amorphous SiO2 with 4.1 OH per nm², band of the rock of CH3 bonded to O (mixed with the O-C stretch of CH3 bonded to O; 5 modes per cell) at the reacting site after the step O-H* + O-Hf(OMe)3* → (O)2Hf(OMe)2* + MeOH (earlier: Hf(OMe)4 monomer binds at O-H and loses OMe as MeOH), 1.5 nm² cell | r²SCAN+rVV10 (remark: such values missed their lab check in r2SCAN+rVV10; one small patch, and a learned potential made the glass; the product may have lower forms) | harmonic frequency ω of the band's lowest-frequency mode 1168 cm-1 | ω_harm (highest mode of the band) 1195 cm-1
MgZnO2 (Pmc21) with Nb on 12.5% of the Zn sites (2.6×10²¹ cm⁻³), ordered alloy, periodic array of neutral dopants, at the undoped r2SCAN lattice, site symmetry m, no spin-orbit coupling | r2SCAN (remark: not checked against measurements; the host is distorted throughout the cell; another form is close in energy, and other methods may prefer it) | first moment of the majority-spin Nb d-derived conduction-band level, measured from the VBM 4.92 eV | E_d,min − E_V for the majority-spin Nb d level in the conduction band 4.08 eV | majority-spin Nb d CB resonance, upper edge above E_v 5.49 eV | occupation of the majority-spin Nb d level in the conduction band 0.0 % | share on Nb of the majority-spin Nb d level in the conduction band 61 %